Calculated properties

With r²SCAN+rVV10, we obtain for K2CaMgP2 (Ibam) a density of 2.04 g/cm³, an energy above competing phases of 14 meV/atom and a cohesive energy of 3.04 eV/atom.

Calculations on LaCrOSe2 (Pnma) with r²SCAN yield a density of 6.21 g/cm³, an energy above competing phases of -36 meV/atom and a cohesive energy of 5.23 eV/atom.

With r²SCAN+rVV10, we obtain for tetragonal Hf₂N₂Te (I4/mmm) a density of 10.04 g/cm³, an energy above competing phases of 92 meV/atom and a cohesive energy of 6.69 eV/atom.

Calculations on rhombohedral Nb₅C₄S (R3m) with PBE yield a density of 6.76 g/cm³, an energy above competing phases of 48 meV/atom, a cohesive energy of 7.58 eV/atom and a states at Fermi level of 0.25 per eV per atom.

Calculations on triclinic BiAl₂AsO₆ (P-1) with r²SCAN+rVV10 yield a density of 5.51 g/cm³ and a cohesive energy of 5.36 eV/atom.

Calculations on orthorhombic Ca₂BN₂F (Immm) with r²SCAN yield a density of 2.78 g/cm³, an energy above competing phases of 70 meV/atom and a cohesive energy of 5.50 eV/atom. Experimentally, Ca2BN2F (orthorhombic, Pnma) has a density of 2.745 g/cm³ (from X-ray cell).

Calculations on rhombohedral ZrW₄C₅ (R-3m) with PBE yield a density of 13.56 g/cm³, a cohesive energy of 8.12 eV/atom and a states at Fermi level of 0.20 per eV per atom.

Calculations on beta-Li₃PO₄ (Pmn2₁) with PBE yield a density of 2.41 g/cm³, an energy above competing phases of -137 meV/atom and a cohesive energy of 5.00 eV/atom. When it is measured, the density is 2.46 g/cm³ (lithiophosphate, measured specific gravity).

With r²SCAN+U+rVV10, we obtain for monoclinic NiVOF₅ (Pc) a density of 3.92 g/cm³ and an energy above competing phases of 0 meV/atom.

With r²SCAN+U, we obtain for rhombohedral Y₃ScO₆ (R-3) a density of 4.80 g/cm³.

With r²SCAN, we obtain for monoclinic B₂S₃ (Cc) a density of 2.77 g/cm³ and a cohesive energy of 4.64 eV/atom. When B2S3 (phase not stated) is measured, the density is 1.93 g/cm³ and the cohesive energy is 4.4 eV per atom (heats of formation).

With r²SCAN, we obtain for MgB7 (Imma) a density of 2.64 g/cm³, an energy above competing phases of -30 meV/atom and a cohesive energy of 5.79 eV/atom. In experiments on it, the density is 2.59 g/cm³ (MgAlB14 type, powder).

Calculations on Li5GeN3 (C2221) with r²SCAN+rVV10 yield a density of 3.05 g/cm³, an energy above competing phases of 22 meV/atom and a cohesive energy of 3.58 eV/atom. In experiments on Li5GeN3 (cubic, Ia-3), the density is 2.98 g/cm³ (X-ray).

With r²SCAN, we obtain for tetragonal Gd₂CuO₄ (I4/mmm) a density of 8.22 g/cm³, an energy above competing phases of -1 meV/atom and a cohesive energy of 6.20 eV/atom.

Calculations on Mn5As3 (P63/mcm) with r²SCAN yield a density of 6.31 g/cm³, a cohesive energy of 3.38 eV/atom and a states at Fermi level of 0.17 per eV per atom.

With r²SCAN, we obtain for monoclinic Li₂ReO₃ (C2/m) a density of 7.98 g/cm³, an energy above competing phases of 15 meV/atom and a states at Fermi level of 0.17 per eV per atom.